Task: estimate the PBEsol result for RuCo$_{5}$ (Cmmm, No. 65).
Answer: net spin moment 1.01 Bohr magnetons per atom

Q: What does r2SCAN give for FeNi$_{2}$Ga (P4/mmm, No. 123)?
A: The net spin moment is 0.98 Bohr magnetons per atom.
Experiment gives FeNi2Ga (orthorhombic martensite) a saturation moment per atom of 0.792 μB (5 K).

Q: What does rMS-RPBEl give for Ba$_{2}$Ni$_{3}$Sb$_{2}$O$_{2}$ (I4/mmm, No. 139) (remark: doubtful)?
A: The net spin moment is 0.10 Bohr magnetons per atom.

Task: estimate the r²SCAN+rVV10 result for InSnCrCl$_{6}$ (P3, No. 143) (+3% [1$\bar{1}$00]/[11$\bar{2}$0] shear strain).
Answer: net spin moment 0.33 Bohr magnetons per atom

Task: estimate the HISS result for Mn3Pt5 (P2/m).
Answer: net spin moment 0.00 Bohr magnetons per atom

Q: What does HSE06 give for RbMnP (P4/nmm, No. 129)?
A: The net spin moment is 0.00 Bohr magnetons per atom.

Q: What does PBEsol give for Ruddlesden–Popper Sr$_{4}$Cr$_{3}$O$_{10}$ (+1.6% (001) biaxial strain, out-of-plane dimension fixed) (remark: not the ground state)?
A: The net spin moment is 0.35 Bohr magnetons per atom.

Q: What does HSE06 give for Co$_{2}$Pt$_{2}$Ni$_{3}$ (C2/m, No. 12) ([010] axis strained uniaxially by +0.8%) (remark: doubtful: it relaxed to a cell whose proportions differ from the given one's by over 8%)?
A: The net spin moment is 1.08 Bohr magnetons per atom.